DFT results

KAg3Te2 in C2/m, (110) surface, 8.6 Å film / PBEsol+D3(BJ) (remark: doubtful: it includes the strain energy of another functional's geometry) / E_surf 0.65 J m-2
tetragonal BeCd3S4 (beryllium cadmium sulfide) in I-42m, (100) surface, 11.2 Å film / r²SCAN+rVV10 / E_surf 1.29 J m-2
hexagonal ZrPdSi (zirconium palladium silicide) in P-62m, (10-10) surface, 5.7 Å film / PET-OMat-S (machine-learned potential) / E_surf 2.06 J m-2
CaMgSi2P4 in I-4, (100) surface, 12.6 Å film / DFT-PBEsol / E_surf 0.81 J m-2